Within PBEsol ΔSCF on HSE06+D3(BJ) geometries, an O atom (bonded to 2 Hf at 1.92 to 1.96 Å with an angle of 137°; 4.7 Å from the defect's centre; 6.6 Å into the amorphous HfO2 from the other interface) at an O vacancy (charge 0; 5.2 Å into the amorphous HfO2 from the interface) in a stack of amorphous HfO2/monolayer WS2 stack (remark: atoms' shifts narrowly missed their lab check; one small model of the interface) is found to have a ΔEB(O 1s) relative to the same atom in the defect-free system of -0.01 eV, an initial-state contribution to the O 1s core-level shift relative to the same atom without the defect of 0.00 eV and a ΔEB^final(O 1s), screening term only, vs. the same atom without the defect of -0.01 eV.
the gas-phase ligand exchange RuHCl(CO)3 + AlH3 → RuH2(CO)3 + AlH2Cl was studied in ωB97X-D3(BJ), where its molar reaction entropy ΔrS at T = 298 K and p = 1 bar equals 15.1 J/(mol K) and its ΔZPE of reaction equals 4.2 kJ/mol.